Simulation summary

Calculations on the reaction N-H* + Hf(NMe2)4 → N-Hf(NMe2)3* + HNMe2 (Hf(NMe2)4 = tetrakis(dimethylamido)hafnium) at a full inhibitor layer of CF3COOH (bound by CF3COOH + NH2* → C2O2F3* + NH3; 3.4 per nm²) on a-Si3N4 with 4.3 NH2/nm² and 4.3 NH/nm² (1.16 nm² cell) with r²SCAN+rVV10 (remark: one patch of a glass that a learned potential made; the slab has a lower form) yield a shorter of the two H-N distances involved in the reaction at the transition state of 1.27 Å, a d_long(H-N) of the reacting pairs at the TS of 1.38 Å, a shorter of the two Hf-N distances involved in the reaction at the transition state of 2.22 Å and a d_long(Hf-N) of the reacting pairs at the TS of 3.91 Å. With r²SCAN+rVV10, we obtain for the reaction O-H* + Hf(NMe2)4 → O-Hf(NMe2)3* + HNMe2 (Hf(NMe2)4 = tetrakis(dimethylamido)hafnium) at a full inhibitor layer of pivalic acid (bound by tBuCOOH + OH* → C5H9O2* + H2O; 2.8 per nm²) on amorphous SiO2 with 4.1 OH per nm² (1.45 nm² cell) (remark: an unconfirmed saddle; one patch of a glass that a learned potential made; the slab has a lower form) a reacting H-N distance at the transition state of 1.03 Å, a reacting Hf-O distance at the transition state of 3.06 Å, a reacting O-H distance at the transition state of 1.95 Å and a reacting Hf-N distance at the transition state of 2.31 Å. Calculations on the reaction O-H* + Hf(NMe2)4 → O-Hf(NMe2)3* + HNMe2 (Hf(NMe2)4 = tetrakis(dimethylamido)hafnium) at a full inhibitor layer of hexafluoroacetylacetone (enol) (bound by Hhfac + OH* → C5HO2F6* + H2O; 2.5 per nm²) on amorphous HfO2 film surface with an areal OH density of 6.7/nm² (1.19 nm² cell) with r²SCAN+rVV10 (remark: a surface atom is drawn up, over an unknown barrier; an unconfirmed saddle; one patch of a glass that a learned potential made) yield a reacting H-N distance at the transition state of 1.41 Å, a reacting Hf-O distance at the transition state of 2.69 Å, a reacting O-H distance at the transition state of 1.11 Å and a reacting Hf-N distance at the transition state of 2.21 Å.